Computed values

cubic Ca3BiN(110) deposited on hexagonal SrAs(10-10)
functional: r2SCAN+rVV10 with HSE06 band edges
valence band offset ΔEv (positive if lower in the substrate): 1.08 eV
conduction band offset ΔEc (positive if lower in the substrate): 1.22 eV

Fm-3m LiF(100) on P42/nmc HfO2(001)
functional: r2SCAN+rVV10 with HSE06 band edges
valence band offset ΔEv (positive if lower in the substrate): -2.08 eV
conduction band offset ΔEc (positive if lower in the substrate): 3.47 eV